Crystal & Space group & Method & Remark & Result \\
\hline
Li1 Sb1 Sr1 & No. 194 & SevenNet-l3i5+D3(BJ) (machine-learned potential) & without LO-TO splitting & highest zone-center phonon 347 cm-1 \\
Al3 Rh1 & No. 194 & MS-B86bl & - & formation energy -0.67 eV/atom \\
Lu1 O8 Ta2 Y1 & No. 3 & vdW-DF-cx & - & calculated smallest direct gap 4.371 eV \\
F1 H3 K4 & No. 139 & r2SCAN & - & volume 21.4 Å³/atom \\